Calculated properties

monoclinic Br2ClHRb4 (space group #10), [001] axis strained uniaxially by -3%
functional: DFT (r2SCAN)
remark: without LO-TO splitting
highest zone-center phonon frequency: 468 cm⁻¹

orthorhombic AlBaGaPo4 (space group #23)
functional: hybrid DFT (HSE06)
computed band gap: 0.98 eV

AgIr7 (space group P4/mmm)
functional: DFT-PBEsol
density of states within about 0.2 eV of the Fermi level: 0.848 states/eV per atom

orthorhombic ordered Hg0.8Cd0.2Se0.4Te0.6 (space group #44), ε_biax = +0.5% in the (010) plane
functional: DFT (r2SCAN)
energy relative to the unstrained cell: 0.337 meV/atom
mean in-plane stress, positive in tension: 0.328 GPa